1. Y2Pt4Zn5 [Fmmm]: r2SCAN meta-GGA maximum ρλ over the transport axes 42.9 ×10⁻¹⁶ Ω m²
2. Au6 Y1 Zr1 [Pmm2, orthorhombic]: r2SCAN meta-GGA reflectance at a wavelength of 450 nm 41 %, reflectance at a wavelength of 550 nm 51 %, reflectance at a wavelength of 633 nm 54 %, reflectance at a wavelength of 650 nm 54 %
3. Ce2 O2 Sn1 [I4/mmm, tetragonal]: r2SCAN meta-GGA n(Sn 5p) per atom summed over filled states 2.9, barycentre of the filled part of the Sn 5p band referenced to the Fermi energy -1.37 eV, n(O 2p) per atom summed over filled states 4.6, barycentre of the filled part of the O 2p band referenced to the Fermi energy -5.04 eV
4. Dy3NSe3 [Pnma]: r2SCAN meta-GGA n(Dy 5d) per atom summed over filled states 1.5, centroid of the occupied Dy 5d PDOS (E$_{VBM}$ = 0) -2.31 eV, n(N 2p) per atom summed over filled states 4.1, centroid of the occupied N 2p PDOS (E$_{VBM}$ = 0) -1.67 eV, n(Se 4p) per atom summed over filled states 4.7, centroid of the occupied Se 4p PDOS (E$_{VBM}$ = 0) -2.19 eV
5. Cr1 Hf2 Li2 S6 [C2/m, monoclinic]: r2SCAN meta-GGA magnitude of the Cr quadrupole coupling constant 22.4 MHz, max. NQR freq. (Cr) 11.4 MHz, EFG tensor eigenvalue V$_{zz}$ for Hf -4.05 ×10²¹ V/m², EFG asymmetry parameter η at the Hf site 0.80, magnitude of the Hf quadrupole coupling constant 330 MHz, max. NQR freq. (Hf) 65.9 MHz
6. Pd4 Sn3 Y1 [Pm, monoclinic]: r2SCAN meta-GGA n(Y 4d) per atom summed over filled states 2.0, barycentre of the filled part of the Y 4d band referenced to the Fermi energy -2.89 eV, n(Pd 4d) per atom summed over filled states 9.3, barycentre of the filled part of the Pd 4d band referenced to the Fermi energy -3.45 eV, n(Sn 5s) per atom summed over filled states 1.4, barycentre of the filled part of the Sn 5s band referenced to the Fermi energy -7.68 eV
7. Cu5 Pt2 [C2/c, monoclinic]: r2SCAN meta-GGA average QTAIM atomic volume of Pt 17.3 Å³, average QTAIM atomic volume of Cu 10.9 Å³
8. La3Mg4Si4 [Immm]: r2SCAN meta-GGA real part of the relative permittivity at 633 nm 8.4, imaginary part of the dielectric constant at a wavelength of 633 nm 14
9. C$_{12}$H$_{13}$N$_{5}$O$_{2}$ [P-1, triclinic]: r2SCAN+rVV10 E$_{hull}$ 247 meV per atom, cohesive energy (E$_{coh}$) 4.88 eV per atom, crystal density 1.50 g/cm3
10. La4 Ni1 Zn1 [F-43m, cubic]: r2SCAN meta-GGA D(E$_{F}$) 0.85 per eV per atom
11. Am2 Ba1 O6 Sr1 [P2$_{1}$/m, monoclinic]: r2SCAN meta-GGA average QTAIM atomic volume of Ba 23.2 Å³, average QTAIM atomic volume of Sr 17.8 Å³, average QTAIM atomic volume of Am 15.7 Å³, average QTAIM atomic volume of O 14.9 Å³
12. Co1 Ga1 Li1 Ta1 [F-43m, cubic]: r2SCAN meta-GGA formation energy -0.28 eV per atom
13. Ge2 N1 O1 Sr6 [Fm-3m, cubic]: r2SCAN+rVV10 modulus of rigidity 35.1 GPa, elastic modulus (E) 85.7 GPa, Poisson's ratio σ 0.22, crystal density 4.47 g/cm3, bulk modulus −V(∂P/∂V) 51.3 GPa, A^U 0.02
14. Cr1 Ga1 Te3 [Pnma, orthorhombic]: r2SCAN+rVV10 N$_{v}$ at room temperature 2.6e+19 cm^-3, E(VB) − E(VB−1) in the spin channel of the valence-band maximum 0.00 eV, energy distance to the opposite-spin VBM 0.12 eV
15. TiCrRh6 [P4/mmm]: r2SCAN meta-GGA B$_{0}$ 244 GPa
16. Cs3 Se1 Te1 [P-6, hexagonal]: r2SCAN+rVV10 atomic volume 46.9 Å³/atom
17. La4 Sb1 Te3 [I4/mmm, tetragonal]: r2SCAN+rVV10 barycentre of the filled part of the Sb 5p band referenced to the Fermi energy -2.56 eV, n(Te 5s) per atom summed over filled states 1.6, barycentre of the filled part of the Te 5s band referenced to the Fermi energy -12.22 eV, n(Te 5p) per atom summed over filled states 4.4, barycentre of the filled part of the Te 5p band referenced to the Fermi energy -3.98 eV
18. Co1 Ga3 [Pnma, orthorhombic]: r2SCAN meta-GGA C$_{abs}$/V of a small sphere in water (400–700 nm) 8.3 μm²/μm³, C$_{abs}$/V of a small sphere in water (700–1350 nm) 5.3 μm²/μm³
19. Br2 F1 La1 [P6$_{3}$/mmc, hexagonal]: r2SCAN+rVV10 EFG tensor eigenvalue V$_{zz}$ for La 14.3 ×10²¹ V/m², EFG asymmetry parameter η at the La site 0.00, magnitude of the La quadrupole coupling constant 71.2 MHz, max. NQR freq. (La) 15.2 MHz, EFG tensor eigenvalue V$_{zz}$ for Br 1.95 ×10²¹ V/m², EFG asymmetry parameter η at the Br site 0.00
20. O11 Se3 V2 [P2$_{1}$/c, monoclinic]: r2SCAN meta-GGA electron m* (∥ b) 5.1 m₀, electron effective mass at 14° from c* 16 m₀
21. C$_{12}$H$_{10}$CdCl$_{2}$N$_{2}$O$_{6}$ [P2$_{1}$/c, monoclinic]: r2SCAN+rVV10 E$_{hull}$ 245 meV per atom, cohesive energy (E$_{coh}$) 4.91 eV per atom, crystal density 2.08 g/cm3
22. C$_{15}$H$_{14}$O$_{4}$ [P-1, triclinic]: r2SCAN+rVV10 E$_{hull}$ 164 meV per atom, cohesive energy (E$_{coh}$) 5.12 eV per atom, crystal density 1.39 g/cm3
23. Ag2 Ba1 Ge1 In1 [Imm2, orthorhombic]: r2SCAN meta-GGA B$_{0}$ 54 GPa
24. Sn3TeS8 [R-3m]: r2SCAN meta-GGA r2SCAN band gap without spin-orbit coupling 0.56 eV